Calculated properties

Within PBE, YCu5S4 [P-1] (no spin) is found to have a density of 5.16 g/cm³ and a cohesive energy of 4.03 eV/atom.
monoclinic Cd3O2Cl2 [P21/c] was studied in r2SCAN, where its density equals 5.64 g/cm³, its energy above competing phases equals -5 meV/atom and its cohesive energy equals 2.95 eV/atom.
Within PBE, Si3B4O12 [P1] is found to have a density of 1.01 g/cm³ and a cohesive energy of 6.55 eV/atom.
hexagonal HfOsP [P-62m] was studied in r2SCAN, where its density equals 14.72 g/cm³, its energy above competing phases equals 15 meV/atom, its cohesive energy equals 6.91 eV/atom and its states at Fermi level equals 0.62 per eV per atom.